Calculated properties

When NbTl3O4 (Imm2, No. 44) is calculated with SCAN+rVV10, the formation energy is -1.75 eV/atom.